When the reaction SiCl4(g) → SiCl3* + Cl* (dissociative adsorption) at two neighbouring top atoms (bare Si and bare Si) on otherwise H-covered Si(111) (1.15 nm² cell) is calculated with HSE06-D3(BJ)//r2SCAN+rVV10 (remark: r2SCAN+rVV10 missed its lab check on barriers), the surface reaction barrier from the adsorbed reactant, E_act is 0.44 eV, the ETS relative to separated reactants is -0.09 eV, the Ea,rev is 2.80 eV and the effective energy barrier (largest climb from any state to any later state on the path) is 0.44 eV. We ran r2SCAN+rVV10 on the reaction O-H* + SiPh(OMe)3 → O-SiPh(OMe)2* + MeOH (SiPh(OMe)3 = trimethoxy(phenyl)silane) on non-crystalline SiO₂ with 4.1 surface OH groups per square nanometer (surface cell area 1.45 nm²) (remark: this method missed its lab check on barriers; one patch of a glass that a learned potential made; the slab has a lower form) and found that its ETS − EIS, with the adsorbed state as initial state (IS) is 1.35 eV and its ETS relative to the separated reactants is -0.11 eV. When the reaction Si-H* + BuSH → Si-SBu* + H2 (BuSH = butanethiol) on β-Si₃N₄(0001) with Si-H and NH surface densities of 6.0 and 6.0 nm⁻² (surface cell area 1.50 nm²) is calculated with HSE06-D3(BJ)//r2SCAN+rVV10 (remark: r2SCAN+rVV10 missed its lab check on barriers), the ETS − EIS, with the adsorbed state as initial state (IS) is 2.08 eV and the ETS relative to the separated reactants is 1.41 eV. When the reaction P(SiH3)3(g) + Cl* → P(SiH3)2* + SiH3Cl(g) (exchange with a surface group; the two bonds swap partners) at a surface Ge atom on Cl/Ge(001)-(2×1) (2.56 nm² supercell) is calculated with rev-vdW-DF2//r2SCAN+rVV10 (remark: not checked against measurements), the surface reaction barrier from the adsorbed reactant, E_act is 0.65 eV, the ETS relative to separated reactants is 0.29 eV, the activation energy of the reverse reaction starting from the adsorbed products is 0.69 eV and the overall reaction barrier, maximum energy rise from any state to a subsequent state, including product desorption is 0.65 eV. We ran RPBE//r2SCAN+rVV10 on the reaction SiMe3(NMe2) → C5H14NSi* + H* (by C-H scission, with the H going to the surface's N; SiMe3(NMe2) = (dimethylamino)trimethylsilane) on bare (100) face of TiN (surface cell area 1.16 nm²) (remark: r2SCAN+rVV10 missed its lab check on barriers) and found that its ETS − EIS, with the adsorbed state as initial state (IS) is 1.24 eV and its ETS relative to the separated reactants is 1.91 eV. When the reaction GeCl4(g) → GeCl3* + Cl* (dissociative adsorption; GeCl3 goes to the Ge atom and Cl to the Si atom) at the two atoms of one dimer (bare Si and bare Ge) on otherwise H-covered Si(001)-2×1 (2.36 nm² cell) is calculated with HSE06-D3(BJ)//r2SCAN+rVV10 with a ωB97M-V cluster correction (remark: r2SCAN+rVV10 missed its lab check on barriers), the surface reaction barrier from the adsorbed reactant, E_act is 0.18 eV, the ETS relative to separated reactants is -0.39 eV, the Ea,rev is 2.87 eV and the effective energy barrier (largest climb from any state to any later state on the path) is 0.18 eV. When the reaction SiHCl(g) + H* → SiH2Cl* (insertion in a surface bond) at a surface Si atom on 4H-polytype SiC(0001) covered by H (0.98 nm² supercell) is calculated with ωB97M-V//r2SCAN+rVV10 with a CCSD(T) cluster correction (remark: not checked against measurements), the surface reaction barrier from the adsorbed reactant, E_act is 0.24 eV, the ETS relative to separated reactants is -0.08 eV and the Ea,rev is 1.83 eV. When the reaction [C2H5O]* + Mo(PhEt)2 → [C2H5O]Mo(PhEt)* + PhEt (Mo(PhEt)2 = bis(ethylbenzene)molybdenum) at a full inhibitor layer of ethanol (bound by EtOH + OH* → C2H5O* + H2O; 5.4 per nm²) on non-crystalline Al₂O₃ with 7.2 surface OH groups per square nanometer (surface cell area 1.11 nm²) is calculated with rev-vdW-DF2//r2SCAN+rVV10 (remark: not checked against measurements; an unconfirmed saddle; crowded by its periodic images; one patch of a glass that a learned potential made; the slab has a lower form), the ETS − EIS, with the adsorbed state as initial state (IS) is 2.93 eV. We ran rev-vdW-DF2//r2SCAN+rVV10 on the reaction O-H* + HfCp(OMe)3 → O-Hf(C5H5)(OMe)2* + MeOH (HfCp(OMe)3 = (cyclopentadienyl)trimethoxohafnium) on non-crystalline TiO₂ with 4.1 surface OH groups per square nanometer (surface cell area 1.46 nm²) (remark: r2SCAN+rVV10 missed its lab check on barriers; one patch of a glass that a learned potential made) and found that its ETS − EIS, with the adsorbed state as initial state (IS) is 0.34 eV and its ETS relative to the separated reactants is -1.53 eV. We ran PBE0-D3(BJ) on r2SCAN+rVV10 geometries on the reaction Si-O + NH3 → Si-NH2 + H-O of one molecule with one Si-O bond in organosilicate glass (SiCOH) with two methyl groups to three Si (modelled as Si27C18O45H54) (at the bond with the lowest transition state found) (remark: barely checked against measurements; the glass is a bond-switching model; probably about 0.2 eV too low, to judge by coupled cluster on molecules) and found that its activation energy relative to the molecule's lowest-energy state next to the bond is 1.36 eV. When the reaction O-H* + O-Mg(C5H5)* → (O)2Mg* + CpH (later ligand exchange; following O-H* + MgCp2 → O-Mg(C5H5)* + CpH; the grafted Mg is bonded to one O and two OH of the surface) on hydroxylated MgO(111) with 13.1 bridging OH per nm² (0.91 nm² supercell) is calculated with r2SCAN+rVV10 (remark: this method missed its lab check on barriers; no saddle was found), the ΔE‡ is 2.71 eV. We ran rev-vdW-DF2//r2SCAN+rVV10 on the reaction aniline → NHPh* + H* (by N-H scission) on amorphous InGaZnO4 with 6.9 OH per nm² (1.16 nm² cell) (remark: r2SCAN+rVV10 missed its lab check on barriers; one patch of a glass that a learned potential made; the slab has a lower form) and found that its ETS − EIS, with the adsorbed state as initial state (IS) is 0.45 eV and its ETS relative to the separated reactants is -0.54 eV. We ran r2SCAN+rVV10 on the reaction AsH3(g) → AsH2* + H* (dissociative adsorption) at the two atoms of one dimer (bare Si and bare Si) on clean Si(001)-(2×1) with a single substitutional P in the top layer, at the nearest equivalent site not directly bonded to the reaction site (2.36 nm² supercell) (remark: this method missed its lab check on barriers; the adsorbed state is at another site) and found that its surface reaction barrier from the adsorbed reactant, E_act is 0.64 eV. When the reaction O-Hf(NEt2)3* + H2O → O-Hf(NEt2)2(OH)* + HNEt2 (co-reactant's ligand exchange; following O-H* + Hf(NEt2)4 → O-Hf(NEt2)3* + HNEt2; the grafted Hf is bonded to two O of the surface) on hydroxylated monoclinic HfO₂(1̄11) with 2.3 terminal and 2.3 bridging OH/nm² (1.31 nm² supercell) is calculated with rev-vdW-DF2//r2SCAN+rVV10 (remark: r2SCAN+rVV10 missed its lab check on barriers; a higher saddle may lie on the way; the barrier may be largely the molecule's release from another site), the surface reaction barrier from the adsorbed reactant, E_act is 1.60 eV, the ETS relative to separated reactants is 0.46 eV and the activation energy of the reverse reaction starting from the adsorbed products is 0.85 eV. We ran optB88-vdW//r2SCAN+rVV10 on the reaction Ru(cymene)(chd) → Ru(cymene)* + chd* (with further changes of bonds; Ru(cymene)(chd) = (1,3-cyclohexadiene)(p-cymene)ruthenium) on bare C54 TiSi₂(001) surface (surface cell area 1.57 nm²) (remark: r2SCAN+rVV10 missed its lab check on barriers; a higher saddle may lie on the way; the adsorbed molecule has a nearly broken bond; the slab has a lower form) and found that its ETS − EIS, with the adsorbed state as initial state (IS) is 0.45 eV. When the reaction C2H5O* → C2H5* + O* at a full inhibitor layer of ethanol (bound by EtOH → C2H5O* + ½ H2; 5.7 per nm²) on pristine Ru(0001) (surface cell area 1.57 nm²) is calculated with optB88-vdW//r2SCAN+rVV10 (remark: r2SCAN+rVV10 missed its lab check on layers' densities and losses; the reference surface relaxed to a lower form), the energy barrier to reaction is 1.42 eV. When the reaction N-H* + SiMe3(NMe2) → N-SiMe3* + HNMe2 (first ligand exchange) on GaN(10-10), with one NH2 on each top Ga and one H on each top N (0.99 nm² cell) is calculated with r2SCAN+rVV10 (remark: this method missed its lab check on barriers), the surface reaction barrier from the adsorbed reactant, E_act is 1.79 eV, the ETS relative to separated reactants is 1.17 eV, the activation energy of the reverse reaction starting from the adsorbed products is 1.86 eV and the overall reaction barrier, maximum energy rise from any state to a subsequent state, including product desorption is 1.79 eV. When the reaction N-AlMe(OiPr)* + H → N-AlMe(OCMe2)* + H2 (hydrogen abstraction by a radical; following N-H* + AlMe2(OiPr) → N-AlMe(OiPr)* + CH4; the grafted Al is bonded to one N and one NH2 of the surface) on AlN(101̄0) passivated with NH₂ on Al and H on N, one on each top-layer atom (0.93 nm² supercell) is calculated with r2SCAN+rVV10 (remark: not checked against measurements; no saddle was found), the ΔE‡ (from the start of the path) is 0.00 eV and the overall reaction barrier, maximum energy rise from any state to a subsequent state, including product desorption is 0.07 eV. We ran r2SCAN+rVV10 on the reaction AlEt3 → AlEt2* + Et* (AlEt3 = triethylaluminium) on bare Mo(110) (1.12 nm² cell) (remark: this method missed its lab check on barriers) and found that its ETS − EIS, with the adsorbed state as initial state (IS) is 0.11 eV and its ETS relative to the separated reactants is -2.50 eV. We ran RPBE//r2SCAN+rVV10 on the reaction nPrCOOH → C4H7O2* + H* (by C-H scission; nPrCOOH = butanoic acid) on pristine Cu(111) (surface cell area 0.88 nm²) (remark: r2SCAN+rVV10 missed its lab check on barriers) and found that its ETS − EIS, with the adsorbed state as initial state (IS) is 1.81 eV and its ETS relative to the separated reactants is 2.08 eV. We ran r2SCAN on r2SCAN+rVV10 geometries on the reaction Si-N + HBr → Si-Br + H-N of one molecule with one Si-N bond in Si₃₆N₂₂C₂₈H₅₄ model of a-SiCN:H at 39 at% H (at one 1.76 Å bond between the attacked Si (bonded to 1 H, 1 N, 2 C) and the leaving N (bonded to 3 Si, at 112° and 128° to the bond), selected for its low transition state) (remark: barely checked against measurements; the glass is a bond-switching model; probably about 0.2 eV too low, to judge by coupled cluster on molecules; the molecule is no longer intact at the start; a higher saddle may lie on the way) and found that its activation energy relative to the molecule's lowest-energy state next to the bond is 0.77 eV.